Au3Ag2Cu2Al2 (P3m1) / PBE / N(E) within ~0.2 eV of E_F 0.280 states/eV per atom
WMoS4, 2D slab / PBE+U (remark: without LO-TO splitting) / top zone-centre optical mode 446 cm-1
RuV2WO10 (Pmn21) / r2SCAN / N(E) within ~0.4 eV of E_F 0.224 states/eV per atom
TaMoB4 (P-6m2) / PBE / N(E) within ~0.4 eV of E_F 0.251 states/eV per atom
ZnGeN2 (P3m1) / r2SCAN+SOC (remark: doubtful: it includes the strain energy of another functional's geometry) / formation enthalpy -0.12 eV/atom
Sr2RuSnO6 (P4/mcc) / PBE / formation enthalpy -1.97 eV/atom
In4TeSe2S (P3m1) / SevenNet-l3i5+D3(BJ) (machine-learned potential) / B_0 26 GPa
WN (Fm-3m) / SCAN (remark: doubtful: it includes the strain energy of another functional's geometry) / formation enthalpy 0.45 eV/atom; vs experiment: WN (δ, WC-type, P-6m2): formation enthalpy -24.5 kJ/mol (298 K)
WMoSi4 (P2), uniaxial strain ∥ [100]: +3% / PBEsol / E_strain 13.55 meV per atom / applied uniaxial stress (σ > 0 for tension) 10.63 GPa
MgZnO2 (Cm), uniaxial strain ∥ [001]: +4.5% / r2SCAN / electron effective mass 0.28 m₀
Ag6AsPO8 (P23) / vdW-DF / formation enthalpy -0.97 eV/atom
GaGe2SbS5, sheet / r2SCAN (remark: doubtful) / ionization energy 5.00 eV